DFT results

Task: estimate the r2SCAN on HSE06 geometries result for Sn$_\text{Si}$ in quartz (silica) (space group P3$_{2}$21, #154) (charge -1, spin 1/2, about C1 symmetry, nucleus: O with 2 Si at 1.61 to 1.62 Å, 3.33 Å from the atom with the most spin) (remark: a lower, rearranged state exists; in a test radical the isotropic part was over 25% off the all-electron value).
Answer: isotropic ¹⁷O hyperfine coupling a -23.5 MHz and axial ¹⁷O hyperfine coupling b (A∥ = a + 2b) -2.13 MHz

Q: What does DD-PBE0 on HSE06 geometries give for the Si$_\text{Al}$–V$_\text{O}$ center in alpha-alumina (space group R$\bar{3}$c, #167) (charge 0, spin 1/2, about C1 symmetry, nucleus: O with 1 Si at 1.78 Å and 3 Al at 1.86 to 2.03 Å, 1.78 Å from the atom with the most spin) (remark: this charge is never the stable one)?
A: The isotropic ¹⁷O hyperfine coupling a is -37.5 MHz, the axial ¹⁷O hyperfine coupling b (A∥ = a + 2b) is -4.33 MHz, the quadrupole coupling eQVzz/h of ¹⁷O is 3.15 MHz and the net spin on the atom (in its Voronoi cell) is 0.025 electrons.

Task: estimate the HSE result for Si$_\text{Hf}$ in monoclinic hafnium oxide (space group P2$_{1}$/c, #14) (charge -1, spin 1/2, about C1 symmetry, nucleus: O with 3 Hf at 2.07 to 2.15 Å, 2.66 Å from the atom with the most spin).
Answer: isotropic ¹⁷O hyperfine coupling a -26.8 MHz, axial ¹⁷O hyperfine coupling b (A∥ = a + 2b) -3.98 MHz, quadrupole coupling eQVzz/h of ¹⁷O 0.97 MHz, field-gradient asymmetry η 0.23, net spin on the atom (in its Voronoi cell) 0.040 electrons and net s spin on the atom (in its PAW sphere) 0.003 electrons